At the PBE level, Ta3Nb3As2P4 in Imm2 (1 + 1 superlattice) shows an E_f of -0.86 eV atom⁻¹.
According to PBE+D3(BJ), SnHfCl8 in P-1 (2 + 2 superlattice) has an E_f of -1.49 eV atom⁻¹.
According to SCAN, Sn2PbBaO6 in P4/mmm (remark: doubtful: it includes the strain energy of another functional's geometry) has an E_f of -2.01 eV atom⁻¹.
According to PBE, Ni4PtGeSi2 in Pmm2 (2 + 2 superlattice) has an E_f of -0.30 eV atom⁻¹.